DFT results

## Cu (copper) [#225], Sb solute atom at the (100) surface, stepped (9 -1 1) surface without reconstruction, 11.4 Å terraces, step edges parallel to [011] and decorated with Sb adatoms 7.6 Å apart
DFT-PBEsol results
remark: converged only to about 0.04 eV
change in work function (Φ − Φ_clean): 0.01 eV

## TiN (titanium mononitride) [#225], atomic copper adsorbed on the (100) surface, vicinal (501), unreconstructed, [010] step direction, terrace width 10.5 Å, Cu in the middle of the terrace (1 N + 3 Ti of the terrace), 8.4 Å of step per Cu
DFT-PBEsol results
remark: converged only to about 0.04 eV
change in work function (Φ − Φ_clean): 0.64 eV